We ran r²SCAN on AgAlCl3I (P1) and found that its crystallographic density D$_x$ is 3.195 g/cm³, its average nearest-neighbour interatomic distance is 2.292 Å, its a is 5.837 Å, its cell length b is 6.113 Å, its lattice parameter c is 6.481 Å and its mean interatomic distance between aluminum and its 3 nearest neighbouring atoms is 2.148 Å. When BiInAsP (P3m1) (periodic 3/3 multilayer) is calculated with GGA-PBEsol, the crystallographic density D$_x$ is 7.652 g/cm³, the average nearest-neighbour interatomic distance is 2.802 Å, the a is 3.911 Å, the lattice parameter c is 21.12 Å, the mean interatomic distance between arsenic and its 6 nearest neighbouring atoms is 2.913 Å and the mean interatomic distance between phosphorus and its 6 nearest neighbouring atoms is 2.820 Å. When TaMoRh$_2$ (P4/mmm) (periodic 2/2 multilayer) is calculated with r²SCAN, the crystallographic density D$_x$ is 13.27 g/cm³, the average nearest-neighbour interatomic distance is 2.750 Å, the a is 2.790 Å, the lattice parameter c is 15.51 Å, the mean interatomic distance between tantalum and its 12 nearest neighbouring atoms is 2.791 Å and the mean interatomic distance between molybdenum and its 12 nearest neighbouring atoms is 2.757 Å. We ran r²SCAN on Rb2SrCaAsP (Pmm2) (1 + 1 superlattice) and found that its crystallographic density D$_x$ is 3.084 g/cm³, its average nearest-neighbour interatomic distance is 3.142 Å, its a is 5.247 Å, its cell length b is 5.261 Å, its lattice parameter c is 7.891 Å and its mean interatomic distance between arsenic and its 4 nearest neighbouring atoms is 3.041 Å.